Computed values

MS-B86bl predicts that CoCu2Al3 (space group C2/m) (remark: doubtful: it includes the strain energy of another functional's geometry) has an energy of mixing from CoAl and CuAl in the Pm-3m structure of -13.63 meV/atom.